| formula | symmetry | case | method | result |
|---|---|---|---|---|
| LaBiAl2O6 | #121 | - | PBEsol | lowest optical phonon at the zone centre (negative if imaginary) -123.1 cm⁻¹ |
| Sc2AgSiN4 | #187 | - | PET-MAD-S 1.6 (machine-learned potential) | lowest optical phonon at the zone centre (negative if imaginary) 98.12 cm⁻¹ |
| Ga5InAs6 | #156 | - | PBEsol | lowest optical phonon at the zone centre (negative if imaginary) 33.62 cm⁻¹ |
| Sr2PbZrO6 | #225 | at 7.5 GPa | PBEsol | lowest optical phonon at the zone centre (negative if imaginary) -207.2 cm⁻¹ |
| hexagonal close-packed Re | - | -0.8% uniaxial strain along [1-100] | EAM (force field) | lowest optical phonon at the zone centre (negative if imaginary) 124.9 cm⁻¹ |
| RbKBrI | #123 | +1.2% biaxial strain in the (001) plane | PBE | lowest optical phonon at the zone centre (negative if imaginary) 28.86 cm⁻¹; mean electronic relative permittivity 2.586; long-wavelength refractive index (mean over directions) 1.608; birefringence (extraordinary less ordinary index) 0.002 |
| Bi2Te2Se | - | 2D form, +1.6% biaxial strain in its plane | MACE-MPA-0 (machine-learned potential) | lowest optical phonon at the zone centre (negative if imaginary) 34.92 cm⁻¹ |
| 2H-WTe2 | #194 | - | rev-vdW-DF2 | lowest optical phonon at the zone centre (negative if imaginary) 22.68 cm⁻¹ |